Computed values

| Formula | Symmetry | Functional | Calculated monolayer bandgap E_g [eV] |
|---|---|---|---|
| PtS2 | R-3m | hybrid DFT (HSE06) | 2.70 |